Within DFT-r2SCAN, SrRhH2 (No. 123) is found to have a minimum eigenvalue of the electron-phonon resistivity tensor ρe-ph at 300 K of 3.00 μΩ cm.
Within DFT-PBEsol, CsSrAuHg3 (P3m1) is found to have a minimum eigenvalue of the electron-phonon resistivity tensor ρe-ph at 300 K of 43.28 μΩ cm, a resistivity anisotropy ρ_max/ρ_min of 4.81, an electron-phonon resistivity at 77 K in the Ziman approximation of 14.13 μΩ cm, a temperature coefficient of resistivity (TCR) due to electron-phonon scattering at 300 K of 0.34 % per K, a τ_Drude(300 K) of 6.0 fs and a plasma frequency (PBEsol) of 3.73 eV.
Within DFT-PBEsol, Rh2IrSn3 (No. 38) is found to have a minimum eigenvalue of the electron-phonon resistivity tensor ρe-ph at 300 K of 2.13 μΩ cm, a resistivity anisotropy ρ_max/ρ_min of 24.56 and a square-wire resistivity ρ (w = 8 nm, T = 300 K) of 4.6 μΩ cm.
η-Ti3N2 was studied in DFT-r2SCAN, where its minimum eigenvalue of the electron-phonon resistivity tensor ρe-ph at 300 K equals 30.42 μΩ cm, its resistivity anisotropy ρ_max/ρ_min equals 1.69, its r2SCAN electron-phonon resistivity at 77 K in the Ziman approximation equals 2.53 μΩ cm, its phonon-limited temperature coefficient of resistivity α (r2SCAN, 300 K) equals 0.46 % per K, its electron transport lifetime τtr at 300 K (Drude model, r2SCAN) equals 14.5 fs and its plasma energy ħω_p (r2SCAN) equals 2.84 eV.
Within DFT-PBEsol, Pd5InAl (No. 123) is found to have a minimum eigenvalue of the electron-phonon resistivity tensor ρe-ph at 300 K of 7.41 μΩ cm, a resistivity anisotropy ρ_max/ρ_min of 1.05, an electron-phonon resistivity at 77 K in the Ziman approximation of 1.45 μΩ cm, a temperature coefficient of resistivity (TCR) due to electron-phonon scattering at 300 K of 0.35 % per K, a τ_Drude(300 K) of 20.3 fs and a plasma frequency (PBEsol) of 5.65 eV.
Within DFT-PBEsol, Sr2Pt2Be (No. 71) is found to have a minimum eigenvalue of the electron-phonon resistivity tensor ρe-ph at 300 K of 11.17 μΩ cm, a resistivity anisotropy ρ_max/ρ_min of 2.31, an electron-phonon resistivity at 77 K in the Ziman approximation of 2.70 μΩ cm, a temperature coefficient of resistivity (TCR) due to electron-phonon scattering at 300 K of 0.37 % per K, a τ_Drude(300 K) of 14.4 fs and a plasma frequency (PBEsol) of 4.70 eV.
Within DFT-r2SCAN, Lu2PBr2 (P-3m1) is found to have a minimum eigenvalue of the electron-phonon resistivity tensor ρe-ph at 300 K of 19.75 μΩ cm, a resistivity anisotropy ρ_max/ρ_min of 83.44, a r2SCAN electron-phonon resistivity at 77 K in the Ziman approximation of 5.36 μΩ cm, a phonon-limited temperature coefficient of resistivity α (r2SCAN, 300 K) of 0.359 % per K, an electron transport lifetime τtr at 300 K (Drude model, r2SCAN) of 13.5 fs and a plasma energy ħω_p (r2SCAN) of 3.51 eV.
Within DFT-r2SCAN, Ni3TlIn2 (No. 191) is found to have a minimum eigenvalue of the electron-phonon resistivity tensor ρe-ph at 300 K of 3.82 μΩ cm, a resistivity anisotropy ρ_max/ρ_min of 6.73, a r2SCAN electron-phonon resistivity at 77 K in the Ziman approximation of 1.50 μΩ cm, a phonon-limited temperature coefficient of resistivity α (r2SCAN, 300 K) of 0.36 % per K, an electron transport lifetime τtr at 300 K (Drude model, r2SCAN) of 21.5 fs and a plasma energy ħω_p (r2SCAN) of 5.07 eV.
LiThSb (No. 129) was studied in DFT-PBEsol, where its minimum eigenvalue of the electron-phonon resistivity tensor ρe-ph at 300 K equals 50.93 μΩ cm, its resistivity anisotropy ρ_max/ρ_min equals 1.07, its electron-phonon resistivity at 77 K in the Ziman approximation equals 9.41 μΩ cm, its temperature coefficient of resistivity (TCR) due to electron-phonon scattering at 300 K equals 0.36 % per K, its τ_Drude(300 K) equals 11.8 fs and its plasma frequency (PBEsol) equals 2.82 eV.
Within DFT-PBEsol, ordered PdCd0.5Zn0.5 (No. 123) is found to have a minimum eigenvalue of the electron-phonon resistivity tensor ρe-ph at 300 K of 3.45 μΩ cm, a resistivity anisotropy ρ_max/ρ_min of 1.85, an electron-phonon resistivity at 77 K in the Ziman approximation of 0.96 μΩ cm, a temperature coefficient of resistivity (TCR) due to electron-phonon scattering at 300 K of 0.35 % per K, a τ_Drude(300 K) of 25.1 fs and a plasma frequency (PBEsol) of 6.26 eV.
TiWB2 (No. 38) was studied in DFT-PBEsol, where its minimum eigenvalue of the electron-phonon resistivity tensor ρe-ph at 300 K equals 9.94 μΩ cm, its resistivity anisotropy ρ_max/ρ_min equals 1.55, its electron-phonon resistivity at 77 K in the Ziman approximation equals 0.89 μΩ cm, its temperature coefficient of resistivity (TCR) due to electron-phonon scattering at 300 K equals 0.46 % per K, its τ_Drude(300 K) equals 29.5 fs and its plasma frequency (PBEsol) equals 3.81 eV.
Ni3InGa2 (P6/mmm) was studied in DFT-PBEsol, where its minimum eigenvalue of the electron-phonon resistivity tensor ρe-ph at 300 K equals 3.76 μΩ cm, its resistivity anisotropy ρ_max/ρ_min equals 7.03, its electron-phonon resistivity at 77 K in the Ziman approximation equals 1.40 μΩ cm, its temperature coefficient of resistivity (TCR) due to electron-phonon scattering at 300 K equals 0.36 % per K, its τ_Drude(300 K) equals 18.8 fs and its plasma frequency (PBEsol) equals 5.44 eV.